Within DFT-PBEsol, Ag substituting for Pt in La4Pt [I4/m] (1 in 5) is found to have a substitution energy E_sub of 1.54 eV.